Computed values

compound & symmetry & case & method & remark & E$_{form}$ [eV] \\
\hline
LiZnBO3 & P-1 & neutral O vacancy (site 5 of 6), 48-atom cell, from the pure elements & HSE06 & doubtful: it includes the strain energy of another functional's geometry & 5.6 \\